- α-AlF3 (01-12) surface with one additional AlF3 unit on it, ligand transfer F* + SiCl2(CH3)2 → Cl* + SiFCl(CH3)2, which hands Cl to the added Al atom (originally bonded to 5 F), 1.92 nm² supercell: r2SCAN+rVV10 length of the new Cl-Al bond in the product 2.06 Å